First-principles data

When Y6BiS4 (Cmcm) is calculated with r2SCAN+rVV10, the atomic volume is 23.4 Å³ per atom. We ran a hydrogen-like model (on r2SCAN+rVV10's band mass) on an aluminum atom occupying a germanium lattice site in Ag2ZnGeTe4 (I-4) (remark: a hydrogen-like estimate) and found that its acceptor level above the VBM is 0.03 eV and its depth of the deepest CTL from the closest band edge is 0.03 eV. We ran r2SCAN meta-GGA on Dy2InTe (P6_3/mmc) (remark: 4f moments left out) and found that its magnetization M is 0.00 Bohr magnetons per atom. We ran r2SCAN meta-GGA on Ni3(O2)4 (R-3) and found that its elongation of the equilibrium crystal shape is 1, its flatness of the crystal's equilibrium form is 1.159, its weighted surface energy of the Wulff shape is 0.83 J/m2 and its E_form (5 nm NP) is -0.487 eV/atom. When BaTeS3 (Pnma) is calculated with r2SCAN+rVV10, the density ρ is 4.25 g/cc, the energy relative to the most stable decomposition products is -33 meV/atom and the cohesive energy E_c is 3.88 eV/atom. When V3MoO6 (C2) is calculated with HSE06 hybrid DFT, the calculated E_g is 1.97 eV. When Y6Ga2O (P21/c) is calculated with r2SCAN meta-GGA, the bulk modulus is 64 GPa. When Sr2MoO5 (P1) is calculated with HSE06 hybrid DFT, the magnetization M is 0.00 Bohr magnetons per atom.